Simulation summary

We ran PET-OMAD-S (machine-learned potential) on Au2Pt3PdHf2 (C222) and found that its ΔEf is -0.86 eV atom⁻¹.

We ran r2SCAN on ScAg2NaCl6 (R-3) (ε_[1-100] = -2%, uniaxial) (remark: without LO-TO splitting) and found that its maximum zone-center phonon frequency (no LO-TO splitting) is 286 cm-1.

We ran PBEsol+D3(BJ) on Zn2BeSTe2 (P63mc) (remark: without LO-TO splitting) and found that its maximum zone-center phonon frequency (no LO-TO splitting) is 597 cm-1.

We ran r2SCAN on Pd2PtAg (P4/mmm) (constrained to the MgPtPd2 lattice) (remark: doubtful) and found that its density of electronic states g(E) within roughly 0.2 eV on either side of the Fermi level is 0.962 states/eV per atom and its ⟨vF⟩ is 3.475 10⁵ m/s.

When CuInSiSe4 (I-4) is calculated with HSE06, the volume is 25.5 Å^3/atom.

We ran r²SCAN+rVV10+SOC on ordered PbGe0.5Sn0.5 (Pmm2) (external pressure of 4.5 GPa) and found that its density of electronic states g(E) within roughly 0.2 eV on either side of the Fermi level is 0.142 states/eV per atom.

When MgBaSbF (P4/nmm) is calculated with r2SCAN, the volume is 26.0 Å^3/atom.

We ran PBEsol on HgLiFrS2 (I-4m2) (remark: without LO-TO splitting) and found that its maximum zone-center phonon frequency (no LO-TO splitting) is 300 cm-1.

We ran HSE12s on ZnNiZr2 (P4/mmm) and found that its density of electronic states g(E) within roughly 0.2 eV on either side of the Fermi level is 0.941 states/eV per atom and its ⟨vF⟩ is 2.930 10⁵ m/s.

When AlMo2VN4 (P3m1) is calculated with PET-OMAD-S (machine-learned potential), the elastic constant C44 is 56.41 GPa, the VRH Poisson's ratio is 0.405, the polycrystalline P-wave velocity is 7.030 km/s, the transverse acoustic velocity vT in polycrystalline form is 2.809 km/s and the elastic Debye temperature θD is 424.0 K.

We ran PBEsol on RbIrS2 (R-3m) (on the lattice of KIrS2) and found that its min. optical phonon freq. at Γ (imag. as negative) is 93.11 cm-1, its average high-frequency dielectric constant is 9.444 and its directionally averaged long-wavelength refractive index is 3.073.

When CuAgSb (F-43m) is calculated with PET-OMAD-S (machine-learned potential), the elastic constant C11 is 80.27 GPa, the elastic constant C12 is 97.95 GPa and the elastic constant C44 is -6.57 GPa.